First-principles data

Crystal; System; Functional; Remark; Core-level O 1s binding energy (from the vacuum level of the adsorbate-free surface, calibrated to one measured line) [eV]; Core-level O 1s binding-energy shift (relative to the substrate's own line) [eV]; Initial-state part of the O 1s shift (relative to the substrate's own line) [eV]; Final-state (screening) part of the O 1s shift (relative to the substrate's own line) [eV]
pristine surface of amorphous Al2O3; "surface O atom (bonded to 3 Al; 3.2 Å below the adsorbate-free surface's top heavy atom) beside reacted HF (split into F (on Al) and H (on O)), surface coverage 0.90 nm⁻²"; r²SCAN ΔSCF on r²SCAN+rVV10 geometries; "its lab check passed, but had no case like this; one small patch, and a learned potential made the glass; other products may be lower"; 537.08; 0.21; 0.44; -0.23